Fe3O4F (Cc) / r²SCAN+U / D_calc: 5.00 g/cm³ / ΔE vs. competing phases: 35 meV per atom
GaOCl (Cmcm) / r²SCAN+rVV10 / D_calc: 4.01 g/cm³ / ΔE vs. competing phases: 10 meV per atom / crystal binding energy relative to isolated atoms: 4.19 eV/atom